DFT results

r2SCAN + SOC + Boltzmann transport with a constant mean free path gives LaRhGe₂ (space group Cmcm) (crystal structure from r2SCAN, cell edges c, a, b in order of increasing length) (remark: not checked against measurements) a transverse Lorentz-force magnetoresistance Δρ/ρ (mean over three axes, B × MFP = 100 T nm) of 2.1 %, a transverse Lorentz-force magnetoresistance Δρ/ρ (mean over three axes, B × MFP = 1000 T nm) of 46 %, an orbital Δρ/ρ (B ∥ I, three-axis average, Bℓ = 100 T nm) of 0.82 % and an orbital Δρ/ρ (B ∥ I, three-axis average, Bℓ = 1000 T nm) of 20 %.
r2SCAN predicts that an O atom (bonded to 2 In, 1 Ga and 1 Zn; 3.22 Å from the defect) at interstitial H (charge -1; as a hydroxyl; nearest metals Ga at 2.4 Å, In at 2.5 Å, In at 2.8 Å, In at 3.2 Å and Zn at 3.3 Å) in amorphous InGaZnO₄ generated with a cooling rate of 3 K/ps (remark: such values missed their lab check; a learned potential made the glass; it may ionize in a larger cell; metals trap two of the electrons, and in HSE06 such forms are almost never as stable as charge +1; includes a lasting rearrangement of the glass; the sign means little, as η is near 1) has a C_Q (e²qQ/h) of ¹⁷O of 1.97 MHz and an asymmetry parameter η of the electric field gradient tensor of 0.93.
harmonic transition-state theory on r2SCAN+rVV10//rev-vdW-DF2 gives the reaction Mo(PhEt)2* → Mo(cyclo[C(CHCH3)CHCHCHCHCH])(PhEt)* + H* on Mo(110) precovered with 4.6 NH per nm² (1.75 nm² cell, PhEt: ethylbenzene) (remark: the same calculation in rev-vdW-DF2 missed its lab check on clean surfaces' barriers; any barrier to entering the layer is left out; may be too fast, as any rise to the separated fragments isn't counted) a log₁₀ of the reaction probability per gas-surface collision at 300 °C, without blocking by the layer of 0.0.
vdW-DF2 gives SiCl₄ on bare WC(0001) (W termination) (1.14 intact molecules per nm²) (remark: the same calculation in r2SCAN+rVV10 missed its lab check; at best metastable, as a reacted form is lower in r2SCAN+rVV10) an energy of adsorption, negative when adsorption is favorable of -0.41 eV.
r2SCAN gives an O atom (bonded to 1 Ga and 2 Zn at 1.80 to 1.93 Å) (the lower in coupling of 2 such) in a-GaZnO (Ga:Zn = 1:1) (quenched, defect-free, sample ID 1) (remark: such values missed their lab check; a learned potential made the glass) a C_Q (e²qQ/h) of ¹⁷O of 4.68 MHz and an asymmetry parameter η of the electric field gradient tensor of 0.51.
r2SCAN+rVV10 on rev-vdW-DF2 geometries gives Sb single atom on pristine 1H-phase NbS₂ monolayer, free-standing (remark: not checked against measurements; noisy, as this method makes the sheet falsely magnetic) a trans-sheet penetration energy barrier measured from the as-landed position of 5.35 eV.
RPBE gives Si on the Ru site in ruthenium aluminide (space group Pm3̄m) (remark: not checked against measurements) a relative formation energy of Si (most stable site = 0) under extreme Ru-rich conditions, at which a native defect forms at no energy cost of 3.00 eV, a relative formation energy of Si (most stable site = 0) under extreme Al-rich conditions, at which a native defect forms at no energy cost of 0.92 eV and a relative formation energy of Si (most stable site = 0) at chemical potentials midway between the two limits of 1.96 eV.
PBE0-D3(BJ)//ωB97X-D3(BJ) gives gaseous W(CO)4(N2) (name: tetracarbonyl(dinitrogen)tungsten) (remark: not checked against measurements) a vertical ionization potential of 8.23 eV, an adiabatic ionization potential of 8.16 eV, an electron affinity at the fixed neutral geometry of 1.87 eV, an EA_adiab of 2.11 eV and a negative-ion vertical detachment energy of 2.22 eV.